With r2SCAN+rVV10, we obtain for PbMgGe2O6 (space group P-3) a bulk modulus of 64 GPa.

With HSE06 hybrid DFT, we obtain for KNaAu2O4 (space group Pmmm) a calculated least direct gap of 3.39 eV.

With r2SCANh, we obtain for InHf2SbO8 (space group P2) an energy of formation of -2.8 eV per atom.

Calculations on LiMn2SnSe4 (space group I-42m) with DFT (PBE) yield a net moment of 0.0 μB per atom.